Compound; Space group; Functional; Shortest Ir–Ge distance [Å]; Shortest Ru–Ge distance [Å]; Shortest Sr–Ge distance [Å]
IrRuSrGe₂; I4̄m2; r2SCAN; 2.44; 2.44; 3.34